PBEsol + Kubo-Greenwood run on RhAl (No. 221), randomly located aluminum vacancy defects (V_Al), 6.1 per 100 lattice sites, or 12% of the Al sites, atoms at rest, averaged over directions (remark: not checked against measurements; over 15% unsure, as the sampled cells differ; the extrapolation to zero broadening is over 20% unsure) finished: residual resistivity ρ_0 = 22.0 uOhm cm, residual resistivity per unit defect concentration = 3.6 μΩ cm per % of sites
r2SCAN-D4/SMD//B3LYP-D4 run on Zr-N scission by HF2⁻ at an oxidized Zr nitride surface (aqueous, cluster model Zr(OH)3-NH2), 3 further explicit waters, etchant at 1 mol/L, a path on which the metal first binds the new group (remark: this method missed its lab check; the change with temperature is unreliable; the metal has fewer neighbors than in many solids, so may react far more easily than its film; the metal may hold too few waters; ωB97M-V's barriers on metals are below measured ones) finished: log10 of the Eyring rate constant per bond (s⁻¹) at 80 °C and 1 M etchant = 6.7
r2SCAN+rVV10 run on substitutional V on the W site in freestanding monolayer 2H-WTe2 (remark: not checked against measurements) finished: neutral formation energy from bcc V and bcc W = -0.63 eV
rev-vdW-DF2 run on SiH4* → SiH3* + H* on Mo(110) precovered with 10.7 F/nm², 1.12 nm² cell (remark: not checked against measurements; the layer rearranges into a higher form than its reference, and a lower one may exist; an adsorbed state may be short-lived; it may split as it lands; the layer has a lower arrangement that the search missed) finished: energy of reaction with all species adsorbed separately = -1.03 eV
DFT (r2SCAN) run on orthorhombic HfO2 (Pbcn, nonpolar) with cation substitution levels of 6.25% Al and 3.12% Si and a compensating O-site vacancy fraction of 1.56%, stress-free, one quasi-random Hf29Al2SiO63 cell (remark: not checked against measurements) finished: smallest of the three pseudocubic lattice parameters = 4.872 Å, second-longest pseudocubic lattice parameter = 5.162 Å, length of the longest pseudocubic cell edge = 5.651 Å
PBE0-D3(BJ) run on gaseous SiMe3(NHMe) finished: distance from the central Si to the ligand C atom = 1.878 Å, distance from the central Si to the ligand N atom = 1.729 Å, intrinsic atomic orbital charge on the central Si = 1.30 e, central-atom Si charge from Bader charge analysis = 2.94 e
transition-state theory on optB88-vdW//r2SCAN+rVV10 run on clean W(110), reaction [C5H4N]* + Hf(NEtMe)4 → NEtMe* + [C5H4N]Hf(NEtMe)3* (Hf(NEtMe)4 = tetrakis(ethylmethylamido)hafnium) at a full inhibitor layer of pyridine (bound by pyridine → C5H4N* + ½ H2; 4.7 per nm²), less one molecule per cell,, 1.48 nm² cell, gas at 10 Pa (remark: not checked against measurements; from a constrained structure, not a true saddle; the product can fall back, so it assumes a further step that takes 1 s; with estimated vibrations) finished: log10 of the site-normalized net reaction rate in s⁻¹ at 150 °C, with competing channels neglected = -34.3, log10 of the site-normalized net reaction rate in s⁻¹ at 250 °C, with competing channels neglected = -31.6, log10 of the site-normalized net reaction rate in s⁻¹ at 350 °C, with competing channels neglected = -29.8
a collision-limit estimate on ωB97M-V//PBE0-D3(BJ) run on gas-phase reaction [ZnMeI]2 → 2 ZnMeI (remark: not checked against measurements) finished: log10 of the upper limit to the high-pressure-limit rate constant (s⁻¹) at 200 °C = 10.1, log10 of the upper limit to the high-pressure-limit rate constant (s⁻¹) at 300 °C = 11.2, log10 of the upper limit to the high-pressure-limit rate constant (s⁻¹) at 400 °C = 11.9
hybrid DFT (HSE06) run on rutile (TiO2), Cu_Ti, charge +2, spin 5/2, about C1 symmetry, nucleus: O with 3 Ti at 1.91 to 2.00 Å, 3.51 Å from the atom with the most spin, mean of 2 alike (remark: a lower, rearranged state exists) finished: principal component of A(¹⁷O) with the smallest absolute value = -0.22 MHz, principal component of A(¹⁷O) with the second-largest magnitude = -0.43 MHz, largest-magnitude principal value of the ¹⁷O hyperfine tensor = -3.31 MHz, core-polarization contribution to the ¹⁷O isotropic hyperfine coupling constant = 0.84 MHz
B2GP-PLYP-D3(BJ)//ωB97X-D3(BJ) run on electron-impact fragmentation of RuH2(CO)4 gas into the anion RuH2(CO)3⁻ and the cation CO⁺ (remark: not checked against measurements) finished: thermochemical onset at 0 K = 13.93 eV
r2SCAN+rVV10//rev-vdW-DF2 run on solid Zn(C8H16NS2)2 (C8H16NS2 has SMILES CCCN(C(=S)[S-])C(C)CC), molecular crystal, space group P21/c, 4 formula units per primitive cell, an ordered model of a disordered crystal (remark: the same calculation in rev-vdW-DF2 missed its lab check on differences between like compounds; melting and decomposition are ignored) finished: base-10 logarithm of the vapor pressure in Pa at 25 °C = -10.0, base-10 logarithm of the vapor pressure in Pa at 175 °C = 0.2, base-10 logarithm of the vapor pressure in Pa at 225 °C = 2.2, base-10 logarithm of the vapor pressure in Pa at 275 °C = 3.8, temperature at which the vapour pressure of the solid reaches 1 Torr = 496 K
r2SCAN + T-matrix and Boltzmann transport run on BN (No. 216), Sb_B, charge +2, no free-carrier scattering, 1e20 defects/cm³ (remark: this method missed its lab check on dopants that give free carriers; the defect's scattering is probably a little low) finished: phonon thermal conductivity at 300 K with defect-induced force-constant changes but no mass difference = 442 W/(m K)